Formula, System, Method, Remark, Total electron-impact ionization cross section Q_ion(12 eV) [Å²], Total electron-impact ionization cross section Q_ion(15 eV) [Å²], Total electron-impact ionization cross section Q_ion(20 eV) [Å²], Total electron-impact ionization cross section Q_ion(30 eV) [Å²], Total electron-impact ionization cross section Q_ion(50 eV) [Å²], Total electron-impact ionization cross section Q_ion(70 eV) [Å²]
gaseous GaH2(OH), name: dihydrido(hydroxo)gallium, binary-encounter-Bethe (BEB) theory on Hartree-Fock orbitals with an ωB97M-V threshold, not checked against measurements, 0.0856, 0.611, 1.77, 3.45, 4.92, 5.35